First-principles data

Calculations on one impact of a neutral 14 eV Ar atom on C(0001) (graphite) (60° off-normal incidence, aimed along a line 1.42 Å from one top-layer C atom and 1.17 Å from another, substrate temperature 0 K, at the instant of maximum force on the projectile) with r2SCAN molecular dynamics (remark: one trajectory, not a mean) yield a force on the incident particle of 8.4 eV/Å, an internuclear distance between the projectile and the closest C atom of 2.20 Å, a projectile depth d below the host's uppermost atom (d < 0 above it) of -1.92 Å and a projectile kinetic energy E$_{k}$ of 10.15 eV.
Calculations on one impact of a neutral 25 eV H atom on dimerized Si(100) (2×1) with a single Br chemisorbed on every dimer atom (incident along the normal, aimed at a point 0.1 Å from the highest Si atom, on a line that passes 0.77 Å from Br 2.1 Å above the top and 0.10 Å from Si at the top, slab at 0 K, at the moment of the greatest force on the projectile) with r2SCAN molecular dynamics (remark: one trajectory, not a mean) yield a force on the incident particle of 75.9 eV/Å, an internuclear distance between the projectile and the closest Si atom of 0.76 Å, a projectile depth d below the host's uppermost atom (d < 0 above it) of -0.51 Å and a projectile kinetic energy E$_{k}$ of 7.43 eV.
With r2SCAN molecular dynamics, we obtain for one impact of a neutral 25 eV H atom on one-layer-thick 2D MoS$_{2}$ (incident along the normal, on a line that passes 1.44 Å from S at the top and 1.89 Å from S at the top, slab at 0 K, at the moment of the greatest force on the projectile) (remark: one trajectory, not a mean) a force on the incident particle of 5.2 eV/Å, an internuclear distance between the projectile and the closest Mo atom of 1.45 Å, a projectile depth d below the host's uppermost atom (d < 0 above it) of 1.48 Å and a projectile kinetic energy E$_{k}$ of 24.45 eV.
Calculations on one impact of a neutral 6.8 eV Xe atom on clean (111) surface of platinum (45° off-normal incidence, aimed along a line 1.08 Å from one top-layer Pt atom and 1.87 Å from another, substrate temperature 0 K, at the instant of maximum force on the projectile) with r2SCAN molecular dynamics (remark: one trajectory, not a mean) yield a force on the incident particle of 9.3 eV/Å, an internuclear distance between the projectile and the closest Pt atom of 2.23 Å, a projectile depth d below the host's uppermost atom (d < 0 above it) of -1.79 Å and a projectile kinetic energy E$_{k}$ of 3.04 eV.